tetragonal Au3CuIn2 (P4mm), Ga-on-In substitution (Ga_In) (next to 6 Au and 4 Cu), 1 in 8
functional: GGA-PBEsol
N(E) within ~0.4 eV of EF: 0.332 states/eV per atom

rhombohedral Ni6Ga8Al (R-3), Zn-on-Ga substitution (Zn_Ga) (6-fold site), 1 in 16
functional: DFT-LDA
N(E) within ~0.4 eV of EF: 0.296 states/eV per atom

TaNi6Ga (P4/mmm), W substituting for Ta, 1 in 4
functional: GGA-PBEsol
remark: doubtful: the average over energy may be far from the value at the Fermi level itself, and can even change the other way
N(E) within ~0.4 eV of EF: 0.448 states/eV per atom

tetragonal Mg2LaInSi (I4mm)
functional: HSE06 hybrid DFT
N(E) within ~0.4 eV of EF: 0.385 states/eV per atom

hexagonal Ru2IrCo (P-6m2), Pt-on-Co substitution (Pt_Co), 12.5% Pt
functional: HSE03
N(E) within ~0.4 eV of EF: 0.740 states/eV per atom

C15 Laves phase TaV2
functional: HSE06 hybrid DFT
N(E) within ~0.4 eV of EF: 1.146 states/eV per atom

delta-Pd2Al3 (P-3m1), Sn-on-Pd substitution (Sn_Pd), 1 in 18
functional: DFT-LDA
N(E) within ~0.4 eV of EF: 0.220 states/eV per atom

Mg4Au3Ge (C2/m)
functional: DFT-LDA
N(E) within ~0.4 eV of EF: 0.280 states/eV per atom

orthorhombic Ti5Si2Bi (Fmmm), Al-on-Si substitution (Al_Si), 1 in 8
functional: HSE12s
N(E) within ~0.4 eV of EF: 0.768 states/eV per atom

monoclinic Ti2Mo3Si3 (C2/c)
functional: r2SCAN+rVV10
N(E) within ~0.4 eV of EF: 0.585 states/eV per atom

Hf2ZrCo9 (C2/m)
functional: r2SCAN meta-GGA
N(E) within ~0.4 eV of EF: 1.010 states/eV per atom
spin polarisation of the electronic states near the Fermi level: -49.73 %
largest atomic spin magnetic moment: 1.634 μ_B

cubic ZrV4Mo (F-43m)
functional: optB88-vdW
N(E) within ~0.4 eV of EF: 1.288 states/eV per atom

hexagonal Au4Ag7 (P-6m2), Pt-on-Au substitution (Pt_Au) (11-fold site), 1 in 16
functional: r2SCAN meta-GGA
N(E) within ~0.4 eV of EF: 0.273 states/eV per atom

Sc5Ge3 (P63/mcm), Nb substituting for Sc (8-fold site), 10% Nb
functional: LAK
N(E) within ~0.4 eV of EF: 0.592 states/eV per atom

tetragonal MoIr2Co (I4/mmm), neutral interstitial H atom (H_i), 32-atom cell
functional: GGA-PBEsol
N(E) within ~0.4 eV of EF: 0.912 states/eV per atom
spin polarisation of the electronic states near the Fermi level: -13.01 %
net μ_spin per cell: 8.994 μ_B
largest atomic spin magnetic moment: 1.043 μ_B

trigonal Sc3Au2CuZn3 (P31m)
functional: r2SCAN meta-GGA
N(E) within ~0.4 eV of EF: 0.628 states/eV per atom

SrPtCuGa2 (P4/nmm), Zn substituting for Ga (5-fold site), 25% Zn
functional: r2SCAN meta-GGA
N(E) within ~0.4 eV of EF: 0.426 states/eV per atom

tetragonal Nb2S (P4/nmm)
functional: HSE06+D3(BJ)
N(E) within ~0.4 eV of EF: 0.411 states/eV per atom

L12 NbRh3, Pt-on-Rh substitution (Pt_Rh), 16.7% Pt
functional: rSCAN
remark: doubtful: the average over energy may be far from the value at the Fermi level itself, and can even change the other way
N(E) within ~0.4 eV of EF: 0.591 states/eV per atom

tetragonal Ge3Si2C (I-4m2)
functional: HSE06 hybrid DFT
N(E) within ~0.4 eV of EF: 0.020 states/eV per atom

trigonal Ti6N (P-31m), O-on-N substitution (O_N), 1 in 4
functional: vdW-DF-cx
N(E) within ~0.4 eV of EF: 0.974 states/eV per atom

trigonal Hf8Al2C3N3 (P-3m1)
functional: TM
N(E) within ~0.4 eV of EF: 0.253 states/eV per atom

Zr4GaC3 (P63/mmc)
functional: MS-B86bl
N(E) within ~0.4 eV of EF: 0.226 states/eV per atom

monoclinic Cu5Si2S7 (C2)
functional: MS-PBEl
N(E) within ~0.4 eV of EF: 0.436 states/eV per atom